formula & functional & remark & result \\
\hline
monoclinic Ga2O3(100)/P-AuBr(001) & r2SCAN+rVV10 & - & work of separation 0.265 J/m²; shortest distance across 3.19 Å; interface dipole 0.277 eV \\
Im-3m W(110) on P42/mnm MgF2(100) & r2SCAN+rVV10 & this method failed a lab check: work of separation & work of separation 0.916 J/m² \\
cubic ScS(100)/α2-Ti3Al(10-10) & r2SCAN+rVV10 & - & work of separation 1.99 J/m²; shortest distance across 2.40 Å; contact potential -0.748 eV \\
Fm-3m BaO(100) on Immm RbO(011), fit 2 & r2SCAN+rVV10 & - & work of separation 0.242 J/m²; shortest distance across 3.03 Å; interface dipole 0.561 eV \\